Computed values

1. orthorhombic Ga₃PAs₂ (010) (space group Imm2, no. 44), slab thickness = 17.8 Å: HSE06@PBE electron affinity (EA) 3.84 eV
2. rhombohedral InAlSb₂ (112̄0) (space group R3m, no. 160), slab thickness = 4.5 Å: GGA-PBE electron affinity (EA) 3.77 eV
3. diamond (carbon), (111) surface plane, 10.3 Å layer with hydrogen surface passivation: RPBE electron affinity (EA) 0.86 eV
4. orthorhombic tin dioxide (010) (space group Pbca, no. 61), slab thickness = 4.8 Å: GGA-PBEsol electron affinity (EA) 5.85 eV; vs measured: SnO2 (P42/mnm): electron affinity 4.8 eV
5. tetragonal bismuth oxytelluride (101) (space group I4/mmm, no. 139), slab thickness = 11.3 Å: GGA-PBE electron affinity (EA) 3.27 eV
6. zinc telluride, slab cut parallel to the (101̄0) plane, thickness of about 11 Å, with substitution of the outermost Te by S: GGA-PBE electron affinity (EA) 3.95 eV
7. Bi, (11-20) film, about 12 Å thick, with Sb for the outermost Bi: HSEsol (remark: doubtful: the step to a band edge, which was taken from another method's bands, may not hold here) electron affinity (EA) 4.75 eV
8. Cd4SSeTe2 (space group R3m), (11-20) surface, 11.0 Å film: GGA-PBEsol electron affinity (EA) 4.24 eV